Simulation summary

GGA-PBE predicts that InAlNSb (R3m) has a second-order elastic constant C33 of 125.3 GPa, a second-order elastic constant C44 of 23.00 GPa, a ν (Hill average) of 0.339, a polycrystalline longitudinal elastic wave velocity vl of 4.225 km s⁻¹, an aggregate shear-wave velocity VS of 2.088 km s⁻¹ and an elastic-constant Debye temperature TD of 246.5 K.
GGA-PBE gives TiNb₃C₂N₂ (P6̄m2) a second-order elastic constant C33 of 589.4 GPa and a second-order elastic constant C44 of 64.00 GPa.
GGA-PBE predicts that TaW₂Mo₂N₅ (P6̄m2) has a second-order elastic constant C33 of 695.2 GPa and a second-order elastic constant C44 of 116.7 GPa.
GGA-PBE predicts that MoSi₂C₃ (P3m1) has a second-order elastic constant C33 of 454.7 GPa and a second-order elastic constant C44 of 97.22 GPa.
GGA-PBEsol gives NbW4 (I4/mmm) a second-order elastic constant C33 of 501.3 GPa, a second-order elastic constant C44 of 128.3 GPa, a ν (Hill average) of 0.296, a polycrystalline longitudinal elastic wave velocity vl of 5.298 km s⁻¹, an aggregate shear-wave velocity VS of 2.852 km s⁻¹ and an elastic-constant Debye temperature TD of 376.3 K.
GGA-PBEsol predicts that diindium pentatelluride (I4/m) has a second-order elastic constant C33 of 53.82 GPa, a second-order elastic constant C44 of 12.08 GPa, a maximum phonon frequency at Γ (simulation cell) of 186.9 1/cm, a ν (Hill average) of 0.193, a polycrystalline longitudinal elastic wave velocity vl of 2.539 km s⁻¹ and an aggregate shear-wave velocity VS of 1.567 km s⁻¹.
r²SCAN predicts that LuGaO3 (R3c) has a second-order elastic constant C33 of 185.3 GPa, a second-order elastic constant C44 of 71.57 GPa, a maximum phonon frequency at Γ (simulation cell) of 671.7 1/cm, a ν (Hill average) of 0.298, a polycrystalline longitudinal elastic wave velocity vl of 5.485 km s⁻¹ and an aggregate shear-wave velocity VS of 2.942 km s⁻¹.
GGA-PBEsol predicts that Ti₂TaWN₂ (P4mm) has a second-order elastic constant C33 of 288.8 GPa and a second-order elastic constant C44 of 99.92 GPa.